Computed values

compound & symmetry & method & remark & result \\
\hline
BiRhO3 & Pnma & HSE06+SOC & - & intrinsic charge-carrier density (n$_{i}$, 900 K) 1.9e+16 per cm³ \\
Cu$_{2}$In$_{2}$MgS$_{5}$ & Cm & HSE06+SOC & - & intrinsic charge-carrier density (n$_{i}$, 900 K) 1.7e+16 per cm³ \\
CsCl-type AgLi & - & HSE06+SOC & - & intrinsic charge-carrier density (n$_{i}$, 300 K) 7.4e+21 per cm³; intrinsic charge-carrier density (n$_{i}$, 600 K) 7.4e+21 per cm³; intrinsic charge-carrier density (n$_{i}$, 900 K) 7.5e+21 per cm³ \\
Ag2CO3 & P21/m & r2SCAN+SOC & The undoped crystal's own electrons and holes change the coefficient by 10 μV/K or more up to 10¹⁸ per cm³ at 600 K and up to 10¹⁹ at 900 K, and the second set's often at heavier doping and lower temperature too. Those values hang on the gap, and on giving electrons and holes the same relaxation time. r2SCAN usually makes a gap too narrow. HSE06 gives these bands a gap of 1.87 eV & intrinsic charge-carrier density (n$_{i}$, 600 K) 5.9e+16 per cm³; intrinsic charge-carrier density (n$_{i}$, 900 K) 1.5e+18 per cm³ \\
As$_{2}$Ge$_{3}$P & C2/m & HSE06+SOC & - & intrinsic charge-carrier density (n$_{i}$, 600 K) 4.8e+15 per cm³; intrinsic charge-carrier density (n$_{i}$, 900 K) 2.4e+17 per cm³ \\
cadmium polonide & F$\bar{4}$3m & HSE06+SOC & - & intrinsic charge-carrier density (n$_{i}$, 300 K) 1.6e+18 per cm³; intrinsic charge-carrier density (n$_{i}$, 600 K) 5.1e+18 per cm³; intrinsic charge-carrier density (n$_{i}$, 900 K) 1e+19 per cm³ \\
Ba$_{3}$O$_{4}$P$_{2}$Se$_{4}$ & P$\bar{1}$ & r2SCAN+SOC & - & intrinsic charge-carrier density (n$_{i}$, 900 K) 2.2e+15 per cm³ \\
BeCu$_{2}$GeTe$_{4}$ & I$\bar{4}$ & r2SCAN+SOC & The undoped crystal's own electrons and holes change the coefficient by 10 μV/K or more up to 10¹⁹ per cm³ at 300 K, up to 10²⁰ at 600 K and up to 10²⁰ at 900 K, and the second set's often at heavier doping and lower temperature too. Those values, of which some even have their sign reversed, hang on the gap, and on giving electrons and holes the same relaxation time. r2SCAN usually makes a gap too narrow. HSE06 gives these bands a gap of 0.52 eV & intrinsic charge-carrier density (n$_{i}$, 300 K) 3.2e+18 per cm³; intrinsic charge-carrier density (n$_{i}$, 600 K) 1.5e+19 per cm³; intrinsic charge-carrier density (n$_{i}$, 900 K) 3.9e+19 per cm³ \\
selenium & C222$_{1}$ & r2SCAN+SOC & - & intrinsic charge-carrier density (n$_{i}$, 900 K) 5e+16 per cm³ \\
Cu2SiSe2S & Cmc21 & HSE06+SOC & - & intrinsic charge-carrier density (n$_{i}$, 900 K) 1.3e+15 per cm³ \\
AsBiIr & P2$_{1}$/c & r2SCAN+SOC & The undoped crystal's own electrons and holes change the coefficient by 10 μV/K or more up to 10¹⁸ per cm³ at 300 K, up to 10²⁰ at 600 K and up to 10²⁰ at 900 K, and the second set's often at heavier doping and lower temperature too. Those values hang on the gap, and on giving electrons and holes the same relaxation time. r2SCAN usually makes a gap too narrow. HSE06 gives these bands a gap of 0.35 eV & intrinsic charge-carrier density (n$_{i}$, 300 K) 1.1e+18 per cm³; intrinsic charge-carrier density (n$_{i}$, 600 K) 1.3e+19 per cm³; intrinsic charge-carrier density (n$_{i}$, 900 K) 4.4e+19 per cm³ \\
silver gallium telluride & I$\bar{4}$2d & r2SCAN+SOC & The undoped crystal's own electrons and holes change the coefficient by 10 μV/K or more up to 10¹⁸ per cm³ at 900 K, and the second set's often at heavier doping and lower temperature too. Those values hang on the gap, and on giving electrons and holes the same relaxation time. r2SCAN usually makes a gap too narrow. HSE06 gives these bands a gap of 1.05 eV & intrinsic charge-carrier density (n$_{i}$, 600 K) 1.6e+16 per cm³; intrinsic charge-carrier density (n$_{i}$, 900 K) 2.9e+17 per cm³ \\
GePt$_{3}$ & I4/mcm & HSE06+SOC & - & intrinsic charge-carrier density (n$_{i}$, 300 K) 1.7e+20 per cm³; intrinsic charge-carrier density (n$_{i}$, 600 K) 2.6e+20 per cm³; intrinsic charge-carrier density (n$_{i}$, 900 K) 4.1e+20 per cm³ \\
cadmium germanium nitride & I$\bar{4}$2d & r2SCAN+SOC & The undoped crystal's own electrons and holes change the coefficient by 10 μV/K or more up to 10¹⁸ per cm³ at 900 K, and the second set's often at heavier doping and lower temperature too. Those values hang on the gap, and on giving electrons and holes the same relaxation time. r2SCAN usually makes a gap too narrow. HSE06 gives these bands a gap of 2.03 eV & intrinsic charge-carrier density (n$_{i}$, 900 K) 4.1e+16 per cm³ \\
O$_{6}$PdSr$_{2}$Zr & P2$_{1}$/c & r2SCAN+SOC & The undoped crystal's own electrons and holes change the coefficient by 10 μV/K or more up to 10¹⁸ per cm³ at 900 K, and the second set's often at heavier doping and lower temperature too. Those values hang on the gap, and on giving electrons and holes the same relaxation time. r2SCAN usually makes a gap too narrow. HSE06 gives these bands a gap of 2.92 eV & intrinsic charge-carrier density (n$_{i}$, 900 K) 4.1e+16 per cm³ \\
BaCu$_{2}$GeS$_{4}$ & P3$_{1}$21 & r2SCAN+SOC & - & intrinsic charge-carrier density (n$_{i}$, 900 K) 1.8e+16 per cm³ \\
Al2GeO & I-42d & r2SCAN+SOC & The undoped crystal's own electrons and holes change the coefficient by 10 μV/K or more up to 10²⁰ per cm³ at 300 K, up to 10²¹ at 600 K and up to 10²¹ at 900 K, and the second set's often at heavier doping and lower temperature too. Those values hang on the overlap, and on giving electrons and holes the same relaxation time. r2SCAN can close a real gap. HSE06 gives these bands no gap & intrinsic charge-carrier density (n$_{i}$, 300 K) 2e+20 per cm³; intrinsic charge-carrier density (n$_{i}$, 600 K) 2.3e+20 per cm³; intrinsic charge-carrier density (n$_{i}$, 900 K) 2.7e+20 per cm³ \\
BaTaO2N & P4/mmm & HSE06+SOC & - & intrinsic charge-carrier density (n$_{i}$, 900 K) 1.2e+16 per cm³ \\
MoTe2 & P-6m2 & HSE06+SOC & - & intrinsic charge-carrier density (n$_{i}$, 600 K) 9.2e+14 per cm³; intrinsic charge-carrier density (n$_{i}$, 900 K) 1.1e+17 per cm³ \\
B20 GaPd & - & HSE06+SOC & - & intrinsic charge-carrier density (n$_{i}$, 300 K) 2.4e+21 per cm³; intrinsic charge-carrier density (n$_{i}$, 600 K) 2.5e+21 per cm³; intrinsic charge-carrier density (n$_{i}$, 900 K) 2.5e+21 per cm³ \\
Ag$_{3}$BiS$_{3}$ & R3c & HSE06+SOC & - & intrinsic charge-carrier density (n$_{i}$, 900 K) 3.1e+16 per cm³ \\
AlCY$_{3}$ & Pm$\bar{3}$m & r2SCAN+SOC & The undoped crystal's own electrons and holes change the coefficient by 10 μV/K or more up to 10²⁰ per cm³ at 300 K, up to 10²¹ at 600 K and up to 10²¹ at 900 K, and the second set's often at heavier doping and lower temperature too. Those values, of which some even have their sign reversed, hang on the overlap, and on giving electrons and holes the same relaxation time. r2SCAN can close a real gap. HSE06 gives these bands no gap & intrinsic charge-carrier density (n$_{i}$, 300 K) 9.4e+19 per cm³; intrinsic charge-carrier density (n$_{i}$, 600 K) 1.7e+20 per cm³; intrinsic charge-carrier density (n$_{i}$, 900 K) 2.9e+20 per cm³ \\
Cu$_{2}$O$_{3}$Si & Imm2 & r2SCAN+SOC & The undoped crystal's own electrons and holes change the coefficient by 10 μV/K or more up to 10¹⁸ per cm³ at 600 K and up to 10¹⁹ at 900 K, and the second set's often at heavier doping and lower temperature too. Those values, of which some even have their sign reversed, hang on the gap, and on giving electrons and holes the same relaxation time. r2SCAN usually makes a gap too narrow. HSE06 gives these bands a gap of 2.34 eV; The holes are so heavy that they may hop rather than move in bands, which the calculation assumes & intrinsic charge-carrier density (n$_{i}$, 600 K) 3.2e+16 per cm³; intrinsic charge-carrier density (n$_{i}$, 900 K) 1.3e+18 per cm³ \\
InSe$_{2}$Y & R$\bar{3}$m & HSE06+SOC & - & intrinsic charge-carrier density (n$_{i}$, 900 K) 7.2e+16 per cm³ \\